Calculated properties

The (010) surface plane of Na2AuCoO4 (Amm2) (3.6 Å thick) was studied in PBEsol (remark: not the ground state), where its surface energy equals 0.21 J m-2. The (100) surface plane of YNiGe2 (Cmcm) (10.1 Å thick) was studied in SOGGA (remark: doubtful: it includes the strain energy of another functional's geometry), where its surface energy equals 1.52 J m-2. The (100) surface plane of SrZn3 (C2/m) (15.2 Å thick) was studied in BEEF-vdW (remark: doubtful: it includes the strain energy of another functional's geometry), where its surface energy equals 0.71 J m-2. The (100) surface of Ta2Nb (I4/mmm) (9.8 Å film) was studied in MACE-MPA-0 (machine-learned potential), where its surface energy equals 2.42 J m-2. Within PBEsol, the (110) surface of ZrBi (P4/nmm) (11.2 Å film) is found to have a surface energy of 0.80 J m-2. Within PBEsol, the (10-10) surface plane of La3Rh2CuIn3 (P-62m) (6.5 Å thick) is found to have a surface energy of 1.15 J m-2. Within LDA, the (001) surface plane of Mg4Co (C2/c) (3.9 Å thick) (remark: doubtful: it includes the strain energy of another functional's geometry) is found to have a surface energy of 1.09 J m-2. The (100) surface plane of RbNa2H3 (Immm) (7.6 Å thick) was studied in HSE06, where its surface energy equals 0.29 J m-2.